At the r2SCAN molecular dynamics level, the O primary knock-on atom (PKA) in MgO (magnesium monoxide) in Fm3̄m, no. 225 ([-0.38 0.53 1] recoil in a 184-atom cell at 0 K, 6-fold Mg coordination, launched 33° from the vector to a bonded neighbour, initial line of flight passing 1.1 Å from the Mg atom 1.8 Å ahead) shows a farthest excursion of the struck atom (after a recoil of 35.7 eV) of 3.37 Å.
At the r2SCAN molecular dynamics level, the N primary knock-on atom (PKA) in Si₃N₄ (trisilicon tetranitride) (182-atom β-Si₃N₄ cell at 0 K, struck atom outside the threefold axes with 3 bonds to Si, momentum tilted approx. 3° from [1̄010] and 55° from the direction of a bonded neighbour, N atom at forward distance 4.1 Å and lateral offset 0.5 Å) shows a farthest excursion of the struck atom (after a recoil of 11.9 eV) of 1.76 Å, a farthest excursion of the struck atom (after a recoil of 14.3 eV) of 2.15 Å, a farthest excursion of the struck atom (after a recoil of 15.7 eV) of 2.86 Å and a farthest excursion of the struck atom (after a recoil of 17.2 eV) of 3.95 Å.
At the r2SCAN molecular dynamics level, the Si primary knock-on atom (PKA) in SiO₂ (silicon(IV) oxide) (α-quartz structure, bonded to 4 O, 180-atom cell at 0 K, kicked about 3° off the line of one of its bonds, away from that neighbour, 66° from pointing at a bonded neighbour, 68° from the c axis, on a line that passes 1.4 Å from the Si atom 4.7 Å ahead) shows a farthest excursion of the struck atom (after a recoil of 35.7 eV) of 4.73 Å, a farthest excursion of the struck atom (after a recoil of 39.1 eV) of 5.22 Å and a farthest excursion of the struck atom (after a recoil of 42.8 eV) of 5.50 Å.
At the r2SCAN molecular dynamics level, a recoiling Ge atom in SiGe in F-43m (bonded to 4 Si, 144-atom cell at 0 K, kicked along [-0.2 -1 -0.57], 29° from pointing at a bonded neighbour, on a line that passes 1.2 Å from the Si atom 2.1 Å ahead) shows a farthest excursion of the struck atom (after a recoil of 6.91 eV) of 1.50 Å, a farthest excursion of the struck atom (after a recoil of 8.29 eV) of 1.78 Å, a farthest excursion of the struck atom (after a recoil of 9.95 eV) of 2.08 Å, a farthest excursion of the struck atom (after a recoil of 11.9 eV) of 2.38 Å, a farthest excursion of the struck atom (after a recoil of 14.3 eV) of 2.78 Å and a farthest excursion of the struck atom (after a recoil of 17.2 eV) of 3.18 Å.